compound, space group, case, method, remark, result
Fe4PtPdNi2, Pmm2, "ε_biax = -4.5% in the (100) plane, all other strains zero", EAM (force field), -, "energy relative to the unstrained cell 56.42 meV/atom; mean in-plane stress, positive in tension -18.80 GPa"
Sn5Si3, Cm, "[010], [001] shear strain component = +0.75%", PET-MAD-S 1.6 (machine-learned potential), -, energy relative to the unstrained cell 0.152 meV/atom; shear stress 0.217 GPa
Ge2CO2, I-4m2, +0.5% biaxial strain in the (001) plane, SevenNet-l3i5+D3(BJ) (machine-learned potential), doubtful: it relaxed to a cell whose proportions differ from the given one's by over 8%, "energy relative to the unstrained cell 0.383 meV/atom; mean in-plane stress, positive in tension 0.917 GPa"
AgAl, R-3m, under biaxial strain of -1.2% in the (0001) plane, EAM (force field), doubtful: it relaxed to a cell whose proportions differ from the given one's by over 8%, "energy relative to the unstrained cell 2.784 meV/atom; mean in-plane stress, positive in tension -2.300 GPa"
zinc-blende gallium arsenide, F-43m, under biaxial strain of -1% in the (001) plane, GFN1-xTB (tight binding), -, "energy relative to the unstrained cell 1.267 meV/atom; mean in-plane stress, positive in tension -0.865 GPa"
Ba2GaTaO6, P4/mmm, +1.2% biaxial strain in the (100) plane, MACE-MPA-0 (machine-learned potential), -, "energy relative to the unstrained cell 3.093 meV/atom; mean in-plane stress, positive in tension 2.916 GPa"
SnSi3C2Ge2, Pmm2, uniaxial [010] strain of +0.75%, PET-OMAD-S (machine-learned potential), doubtful: it relaxed to a cell whose proportions differ from the given one's by over 8%, "energy relative to the unstrained cell 0.229 meV/atom; uniaxial stress, positive in tension 0.618 GPa"
zirconium diselenide, P-3m1, "+2% strain along [1-100], no Poisson relaxation", DFT-LDA, -, "energy relative to the unstrained cell 3.510 meV/atom; uniaxial stress, positive in tension 2.326 GPa"
Mo2SSe3, -, "sheet, +2.25% biaxial strain in its plane", CHGNet 0.3.0 (machine-learned potential), -, "energy relative to the unstrained cell 12.40 meV/atom; mean in-plane stress, positive in tension 2.644 N/m"
zinc-blende indium arsenide, F-43m, under biaxial strain of -2.4% in the (001) plane, GFN1-xTB (tight binding), -, "energy relative to the unstrained cell 4.562 meV/atom; mean in-plane stress, positive in tension -1.110 GPa"
LiC, Immm, under biaxial strain of -1.2% in the (001) plane, CHGNet 0.3.0+D3(BJ) (machine-learned potential), -, "energy relative to the unstrained cell 1.083 meV/atom; mean in-plane stress, positive in tension -1.091 GPa"
SnSiO4, Cmmm, "ε_biax = +1.5% in the (010) plane, all other strains zero", rigid-ion Morse (force field), -, "energy relative to the unstrained cell 9.789 meV/atom; mean in-plane stress, positive in tension 9.989 GPa"
Cd2Zn3S3Te2, R3m, under biaxial strain of -0.5% in the (11-20) plane, Stillinger-Weber (force field), -, "energy relative to the unstrained cell 0.504 meV/atom; mean in-plane stress, positive in tension -0.657 GPa"
rhombohedral bismuth ferrite, -, under biaxial strain of -1.5% in the (0001) plane, SevenNet-0 (machine-learned potential), -, "energy relative to the unstrained cell 3.617 meV/atom; mean in-plane stress, positive in tension -2.963 GPa"
Mg2AuAg, Fm-3m, under biaxial strain of -3% in the (111) plane, PET-OMAD-S (machine-learned potential), -, "energy relative to the unstrained cell 17.62 meV/atom; mean in-plane stress, positive in tension -5.669 GPa"
TiMoS2Se2, P3m1, "ε_biax = +4.5% in the (0001) plane, all other strains zero", GFN1-xTB (tight binding), doubtful: it relaxed to a cell whose proportions differ from the given one's by over 8%, "energy relative to the unstrained cell 35.38 meV/atom; mean in-plane stress, positive in tension 6.079 GPa"